Calculated properties

[optB88-vdW//rev-vdW-DF2] splitting of chemisorbed Co(PF3) into a cobalt adatom and adsorbed PF3 on CoSi2(110) with a mixed cobalt/silicon termination (remark: the same calculation in rev-vdW-DF2 missed its lab check): activation barrier from the adsorbed reactant = 0.83 eV
[PBEsol on HSE06 geometries] zinc-blende SiGe [F-43m], cobalt replacing silicon (CoSi), an ordered alloy, charge -2, spin 3/2, about Td symmetry, nucleus: Si with 4 Ge at 2.40 to 2.41 Å, 5.53 Å from the atom with the most spin, mean of 6 alike: net spin on the atom (in its Voronoi cell) = 0.002 electrons
[HSE06 on r²SCAN geometries] an extra Na atom in amorphous HfAl2O5, charge +1, Fermi level at mid-gap, mean over cells' lowest sites (remark: not checked against measurements; a learned potential made the glass; the glass settled further in some cells): solution energy (against a free Na atom) = -2.75 eV
[HISS] an O vacancy with added N near the interface of amorphous Al2O3 on bixbyite In2O3(001), 4.7 Å into the bixbyite In2O3 from interface 1 (remark: one site in one model; the defect moves or rebonds away from this site; includes a wider rearrangement of the stack; not checked against measurements): passivation reaction energy (negative if exothermic) exchanging atoms with N2 molecules (Fermi level at mid-gap of bixbyite In2O3) = 2.66 eV, passivation reaction energy (negative if exothermic) from NH3, releasing 3/2 H2 (Fermi level at mid-gap of bixbyite In2O3) = 3.89 eV
[DFT (PBEsol)] As_Si at the NiSi2(111)/3C-SiC(111) coincidence interface with Si termination on both sides, area per solute 1.13 nm², supercell with 9:13 surface cells, rotation angle 13.9°, in-plane strains in SiC of 2.9% and 2.9% (remark: not checked against measurements; an idealized interface, with no sites tried inside the SiC): segregation energy from a substitutional site in bulk NiSi2 (negative if bound) (most stable site) = -0.54 eV
[RPBE//r²SCAN+rVV10] amorphous GaF3, reaction Ga(PMe3)* + 3 F* → Ga vacancy + GaF3(PMe3)(g) at a top Ga atom (originally bonded to 5 F), 1.39 nm² cell (remark: not checked against measurements; a state may be metastable; one site of one small amorphous model): desorption energy of the etch product = 1.35 eV
[r2SCAN meta-GGA] alpha-aluminium oxide, molybdenum replacing aluminum (MoAl), M_tot = 1 μ_B at q = +2, M_tot = 2 μ_B at q = +1 (remark: such values missed their lab check): emission width at 0 K (electron capture at charge +2) = 0.74 eV
[PBEsol on rescaled r²SCAN geometries] tantalum heminitride (Ta2N) [P-3m1], freestanding 0.49-nm-thick (0001)-oriented thin film, [1-100] transport at 300 K, 3 atomic layers, two Ta-terminated surfaces with an as-cut outer Ta–N interlayer distance of 1.26 Å (remark: not checked against measurements): ballistic conductance per width = 5.68 G₀/nm, ballistic conductance per cross-sectional area = 0.904 ×10¹⁵ S/m², ratio to the bulk's ballistic conductance per area = 1.30, ratio to the bulk's conductivity (at the same constant relaxation time) = 1.22
[r²SCAN+rVV10] anatase TiO2(001) surface hydroxylated with 4.7 singly coordinated (terminal) OH per nm², reaction O-H* + TiF4 → O-TiF3* + HF (first ligand exchange), surface cell area 1.28 nm² (remark: this method missed its lab check on barriers; the saddle covers only part of the step): activation barrier (from the adsorbed state) = 0.50 eV, transition-state energy (relative to the separated reactants) = -0.63 eV, reverse barrier (from the adsorbed products) = 0.09 eV, overall barrier (largest rise from any state to a later one, desorption included) = 0.87 eV
[HSE06 on r²SCAN geometries] amorphous GaZnO_x (Ga/Zn = 5/1), O atom (bonded to 3 Ga; 2.46 Å from the defect) at an O vacancy (charge 0; the missing O was bonded to 1 Ga and 2 Zn; nearest metals Ga at 1.5 Å, Zn at 1.6 Å, Zn at 2.5 Å, Ga at 3.2 Å and Ga at 3.5 Å) (remark: such values missed their lab check; a learned potential made the glass): quadrupole coupling C_Q of ¹⁷O = 5.98 MHz
[r²SCAN+rVV10 with HSE06 band edges] 2H-MoTe2 [P63/mmc], interstitial Cr, in the growth that favours it most, with chemical potentials relative to the elements of -0.61 eV for Cr (remark: a lower state may be missing; not checked against measurements): formation energy with Fermi level at valence band top (charge +2) = 1.26 eV, formation energy with Fermi level at valence band top (charge +1) = 1.64 eV, formation energy with Fermi level at valence band top (charge 0) = 2.50 eV, formation energy with Fermi level at valence band top (charge -1) = 3.17 eV, formation energy with Fermi level at valence band top (charge -2) = 5.09 eV, formation energy with Fermi level in mid gap = 2.24 eV
[HSE06 hybrid DFT] S on As's site with added H near the interface of Al2O3 on As-terminated In0.5Ga0.5As(001), 4.0 Å into the In0.5Ga0.5As from interface 1, the upper As-terminated (001) face of In0.5Ga0.5As against Al2O3 (remark: one site in one model; not checked against measurements): binding energy (positive if bound) relative to a free H atom (charge +1 before and after) = 1.08 eV, binding energy (positive if bound) relative to a free H atom (charge 0 before and after) = 2.39 eV, binding energy (positive if bound) relative to a free H atom (Fermi level at mid-gap of In0.5Ga0.5As) = 1.71 eV, binding energy (positive if bound) relative to a free H atom (Fermi level at the CBM of In0.5Ga0.5As) = 1.96 eV
[HSE06-D3(BJ)//r²SCAN+rVV10] a-Si2N2O (1.7 NH2 nm⁻², 3.4 OH nm⁻², 3.4 NH nm⁻²), etch step (*NH)(*O)SiF2 + HF(g) → (*NH)SiF3 + *OH (HF breaking the Si-O back bond, with a neighbouring group of the surface as the proton's relay; once the site has reacted with 1 HF), reactive Si, pre-reaction bond lengths F 1.58, F 1.60, O 1.62, N 1.68 Å, 1.62 Å bond broken, 1.18 nm² supercell (remark: one patch of a glass that a learned potential made; one site of one small amorphous model; the surface is metastable, as it has a lower form): calculated gap of the thin slab with its surface states (before the step) = 5.14 eV, highest occupied level of the slab (before the step, relative to vacuum) = -6.16 eV, lowest unoccupied level of the slab (before the step, relative to vacuum) = -1.03 eV
[optB86b-vdW] PtSSe (Se-Pt-S from the bottom) on ZrS2 bilayer as its top layer slides from the AbC AcB into the AbC BaC stacking, registry given bottom first, anions in caps, strained to a shared lattice constant a (remark: not checked against measurements; sensitive to the choice of valence shells): interlayer binding energy (in AbC AcB stacking) = 22.14 meV/Å², sliding barrier (out of AbC AcB stacking) = 23.81 meV per unit cell, sliding barrier per area (out of AbC AcB stacking) = 2.076 meV/Å², sliding barrier (out of AbC BaC stacking) = 5.45 meV per unit cell, peak interlayer shear stress (out of AbC AcB stacking) = 406 MPa
[a mean-field microkinetic model on optB88-vdW//rev-vdW-DF2 (worse than guessing on published processes)] thermal ALD of Mo2N on Mo/N-terminated β-Mo2N(001) from MoBr4, then NH3, doses: 10 Pa for 2 s then 100 Pa for 10 s, with 5 s purges (remark: this model missed its lab check; the model lacks some of a nitride's states, so a lack of growth may be false; growth from the precursor alone may be false; saturation is unsure, as dense layers rebuild the surface; no growth of Mo2N; that may be false, as this functional puts deposition too far uphill): net Mo growth per cycle (200 °C) = 0.00 atoms/nm², net N growth per cycle (200 °C) = 0.00 atoms/nm², net Mo growth per cycle (300 °C) = 0.00 atoms/nm², net N growth per cycle (300 °C) = 0.00 atoms/nm²
[r²SCAN+rVV10//rev-vdW-DF2] solid Ga(hfac)(Me)2, disordered molecular solid treated as ordered, I41/a symmetry, primitive cell of 8 formula units, packing assumed from the corresponding indium compound (remark: the same calculation in rev-vdW-DF2 missed its lab check on differences between like compounds; melting and decomposition are ignored): log10 of the vapor pressure in Pa (-75 °C) = -3.7, log10 of the vapor pressure in Pa (-25 °C) = 0.4, log10 of the vapor pressure in Pa (25 °C) = 3.1, sublimation temperature at a vapor pressure of 1 Torr = 278 K